{"formula": "ZrTi6Sb6", "sg": "P6/mmm, hexagonal", "xc": "PET-MAD-S 1.6 (machine-learned potential)", "arithmetic mean of the Voigt and Reuss shear moduli [GPa]": 63.02, "Young's modulus E in the Hill approximation [GPa]": 155.4, "C11 [GPa]": 185.5, "C12 [GPa]": 69.89, "C13 [GPa]": 38.07, "C33 [GPa]": 211.4}
{"formula": "Mg6Ga2N", "sg": "Fm-3m", "case": "(111) surface, 5.0 Å film", "xc": "r2SCAN", "surface energy [J/m^2]": 0.74}
{"formula": "HfV2WN2", "sg": "P4mm, tetragonal", "xc": "r2SCAN", "a-axis length [Å]": 3.083, "unit-cell edge length c [Å]": 7.385, "mass density [g cm⁻³]": 11.64, "nearest-neighbor distance averaged over all atoms [Å]": 2.115, "shortest interatomic contact [Å]": 2.004}
{"formula": "RbCu2I3", "sg": "Pnma, orthorhombic", "xc": "r2SCAN", "average volume per atom [Å³/atom]": 34.6}
{"formula": "In3Ga2As2Sb3", "sg": "C2, monoclinic", "xc": "r2SCAN", "a-axis length [Å]": 6.192, "unit cell dimension b [Å]": 31.25, "unit-cell edge length c [Å]": 4.376}
{"formula": "YScCu2Ga2", "sg": "P-3m1, trigonal", "case": "zirconium incorporated on the scandium sublattice, sublattice concentration 1/6", "xc": "HSE06", "density of states N(E) averaged over approximately EF ± 0.4 eV [states/eV per atom]": 0.398}
{"formula": "Sc2S3", "sg": "C2/c, monoclinic", "case": "neutral scandium monovacancy (site 2 of 2), 30-atom supercell, Sc-rich conditions", "xc": "r2SCAN", "formation energy E_f [eV]": 9.23}
{"formula": "Sc4SnBiN2", "sg": "P-6m2, hexagonal", "case": "neutral tin-on-scandium antisite defect (site 1 of 2), 32 atoms per supercell, pure elements as reference", "xc": "HSE06", "remark": "doubtful: it includes the strain energy of another functional's geometry", "formation energy E_f [eV]": 4.41}